DFT results

compound & space group & system & method & result \\
\hline
Cd3BeS4 & I-42m & (102) surface, ending in S over Cd3BeS2 & r2SCAN & E_surf 0.48 J m-2 \\
orthorhombic Cu2BaGe2O7 & Pnma, orthorhombic & (001) surface plane, terminated by 2 O, with 2 Cu beneath, from the bulk band edges & r2SCAN & VBM depth below vacuum 6.04 eV \\